Calculated properties

CsLaRh4Ge4 [P4/nmm] | r²SCAN | density: 7.34 g/cm³ | energy relative to the most stable decomposition products: 20 meV/atom | total density of states (TDOS) at E_F: 0.34 per eV per atom
LiYPd2 [Fm-3m] | r²SCAN | density: 7.09 g/cm³ | crystal binding energy relative to isolated atoms: 4.14 eV per atom | total density of states (TDOS) at E_F: 0.38 per eV per atom
MgPdAg4Zn4 [R-3m] | r²SCAN | density: 8.79 g/cm³ | energy relative to the most stable decomposition products: 43 meV/atom | crystal binding energy relative to isolated atoms: 2.49 eV per atom | total density of states (TDOS) at E_F: 0.28 per eV per atom
Cs5GdO4 [Pmmn] | r²SCAN | density: 5.05 g/cm³ | energy relative to the most stable decomposition products: 24 meV/atom | crystal binding energy relative to isolated atoms: 3.65 eV per atom